Calculated properties

At the r2SCAN+rVV10 level, a (001) slab of intermetallic Na4Sn2Bi5 (P2/m, #10) shows a surface energy γ of 0.45 J m-2.
At the r2SCAN meta-GGA level, a (01-12) slab of Ti5Al2CN2 (R3m, #160) shows a surface energy γ of 1.90 J m-2.
At the r2SCAN meta-GGA level, a (111) slab of intermetallic ThSc4 (Cmmm, #65) shows a surface energy γ of 1.27 J m-2.
At the r2SCAN meta-GGA level, a (110) slab of Mo3Mn3B8 (molybdenum manganese boride) (Pmm2, #25) shows a surface energy γ of 2.12 J m-2.
According to r2SCAN meta-GGA, a (001) slab of Ba6Y2Ga4O15 (barium yttrium gallium oxide) (P2/c, #13) has a surface energy γ of 0.99 J m-2.
At the r2SCAN meta-GGA level, a (104) slab of intermetallic Ba2Ag3InSn4 (P-4m2, #115) shows a surface energy γ of 0.60 J m-2.
According to r2SCAN+rVV10, the (10-11) surface of AgAlS2 (P3m1) (remark: may be polar) has a surface energy γ of 0.65 J m-2.
According to r2SCAN+rVV10, a (010) slab of PrB3O6 (C2/c, #15) has a surface energy γ of 0.86 J m-2.
At the r2SCAN meta-GGA level, the (010) surface of In3AsP2 (Cc) shows a surface energy γ of 0.64 J m-2.
At the r2SCAN meta-GGA level, a (201) slab of Ni3Pt2B2 (nickel platinum boride) (C2/m, #12) (nonmagnetic calculation) shows a surface energy γ of 1.85 J m-2.
At the DFT-LDA level, the (010) surface of YFe2Al10 (Cmcm) (no spin) shows a surface energy γ of 1.57 J m-2.
At the r2SCAN meta-GGA level, a (10-10) slab of ordered Sn0.75Si0.25O2 (P3221, #154) shows a surface energy γ of 0.80 J m-2.
According to r2SCAN+rVV10, the (211) surface of Cu2BeSnTe4 (I-4) (remark: may be polar) has a surface energy γ of 0.58 J m-2.
At the r2SCAN meta-GGA level, a (001) slab of Fe5Co6Si (iron cobalt silicide) (Immm, #71) shows a surface energy γ of 2.43 J m-2.
According to r2SCAN meta-GGA, a (100) slab of Ca2HfO4 (calcium hafnium oxide) (Pbca, #61) has a surface energy γ of 1.09 J m-2.
At the r2SCAN meta-GGA level, a (001) slab of ordered Mg0.5Hg0.5Te (P-4m2, #115) (remark: may be polar) shows a surface energy γ of 0.97 J m-2.
At the r2SCAN+rVV10 level, a (011) slab of cryolite (Na3AlF6) shows a surface energy γ of 0.69 J m-2.
At the r2SCAN+rVV10 level, a (20-1) slab of In3SbTe3 (Cm, #8) (remark: may be polar) shows a surface energy γ of 0.45 J m-2.
According to r2SCAN+rVV10, a (100) slab of ZnBeTe2 (zinc beryllium telluride) (P-4m2, #115) has a surface energy γ of 0.50 J m-2.
According to r2SCAN meta-GGA, a (100) slab of ordered HgSn0.5Si0.5P2 (I-4, #82) has a surface energy γ of 0.69 J m-2.
At the r2SCAN meta-GGA level, the (110) surface of pyrochlore Y2Ge2O7 (Fd-3m) (remark: may be polar) shows a surface energy γ of 1.67 J m-2.
According to r2SCAN+rVV10, a (010) slab of Ca7Bi3O2 (calcium bismuth oxide) (Cmmm, #65) has a surface energy γ of 0.30 J m-2.
According to r2SCAN+rVV10, a (01-11) slab of intermetallic Au3In2 (P-3m1, #164) has a surface energy γ of 0.97 J m-2.
According to r2SCAN meta-GGA, a (11-23) slab of intermetallic Sr2Ag12Al5 (R-3m, #166) has a surface energy γ of 1.02 J m-2.
According to r2SCAN meta-GGA, a (001) slab of intermetallic SrTa2Os2 (I4/mmm, #139) has a surface energy γ of 1.30 J m-2.
At the r2SCAN meta-GGA level, a (11-1) slab of SnIrSe (tin iridium selenide) (P21/c, #14) shows a surface energy γ of 1.21 J m-2.
At the r2SCAN+rVV10 level, a (33-1) slab of HgCd2S3 (mercury cadmium sulfide) (Cc, #9) shows a surface energy γ of 0.51 J m-2.
According to r2SCAN meta-GGA, a (210) slab of intermetallic Ca3Bi4 (Fdd2, #43) has a surface energy γ of 0.47 J m-2.
According to r2SCAN+rVV10, a (110) slab of BiAlTeCl4 (I-4, #82) has a surface energy γ of 0.20 J m-2.
At the r2SCAN+rVV10 level, a (311) slab of double perovskite Cs2AgAsCl6 shows a surface energy γ of 0.34 J m-2.
At the r2SCAN meta-GGA level, a (100) slab of Sr2SnO4 (strontium tin oxide) (P42/ncm, #138) shows a surface energy γ of 1.11 J m-2.
According to r2SCAN+rVV10, a (100) slab of intermetallic Mg5In3 (Cmmm, #65) has a surface energy γ of 0.83 J m-2.